Calculated properties

Compound & Symmetry & System & Method & Remark & Result & experimental value \\
\hline
As2 Ba1 Be8 P4 & Immm & - & HSE06 hybrid DFT & - & calculated least direct gap 0.39 eV & - \\
olivine Fe$_2$GeS$_4$ & - & (121) face & r2SCAN meta-GGA & - & ionization energy 5.05 eV & - \\
L12 CrNi3 & Pm-3m & - & r2SCAN meta-GGA & - & volume 11.0 Å³ per atom & - \\
HfNb2VC3N & P4/mmm & - & r2SCAN meta-GGA & - & volume 11.0 Å³ per atom & - \\
Au4 Ca1 Mg1 O8 & I$\bar{4}$ & - & HSE06 hybrid DFT & - & calculated least direct gap 3.13 eV & - \\
Mg3 S4 V1 & P$\bar{6}$m2 & - & r2SCAN+rVV10 & without scattering by spins & lattice thermal conductivity along a at 300 K by the Boltzmann equation in r2SCAN 8.69 W/(m K); lattice thermal conductivity along b at 300 K by the Boltzmann equation in r2SCAN 8.69 W/(m K); lattice thermal conductivity along c at 300 K by the Boltzmann equation in r2SCAN 5.94 W/(m K); mean lattice thermal conductivity with one isotope of each element at 300 K by the Boltzmann equation in r2SCAN 8.03 W/(m K); lattice thermal conductivity in its best direction at 300 K by the Boltzmann equation in r2SCAN 8.69 W/(m K) & - \\
rock salt BaPo & - & - & GGA-PBEsol & - & volume 44.3 Å³ per atom & - \\
delafossite CuAlO$_2$ & R$\bar{3}$m & temperature: 300 & HSE06 hybrid DFT & - & lattice thermal conductivity in its best direction at 300 K by the Boltzmann equation in HSE06 76.83 W/(m K); mean lattice thermal conductivity with one isotope of each element at 300 K by the Boltzmann equation in HSE06 62.25 W/(m K); share of the heat-carrying phonons' scattering that is by four-phonon collisions at 300 K by the Boltzmann equation in HSE06 8.8 %; free path beyond which half of the heat is carried at 300 K by the Boltzmann equation in HSE06 90.4 nm; lattice thermal conductivity along a at 300 K by the Boltzmann equation in HSE06 53.29 W/(m K); lattice thermal conductivity along b at 300 K by the Boltzmann equation in HSE06 53.29 W/(m K) & thermal conductivity 3.5 W/(m K) (delafossite, 298 K) \\
Co1 Er1 Si1 & Pnma & - & r2SCAN meta-GGA & 4f moments left out & magnetic moment 0.00 μB per atom & - \\
Ag1 Rb2 Se4 Ta1 & Fddd & - & the Bethe-Salpeter equation (on r2SCAN's bands) & - & binding energy of the lowest singlet exciton by the Bethe-Salpeter equation 0.802 eV; height of the first bright exciton above the lowest singlet 286 meV; separation of the lowest singlet from the first that isn't dark 8 meV; total oscillator strength of the first bright exciton 0.13 per nm³; best-polarised oscillator strength of the first bright exciton 0.4 per nm³; height of the lowest singlet exciton above the lowest triplet 212.1 meV & - \\
Cs1 I6 Ta1 & C2/c & (10$\bar{1}$) face & r2SCAN+rVV10 & - & ionization energy 6.18 eV & - \\
S2 Sc4 Se3 & R$\bar{3}$m & (0001) face & r2SCAN+rVV10 & - & surface energy 0.15 J/m² & - \\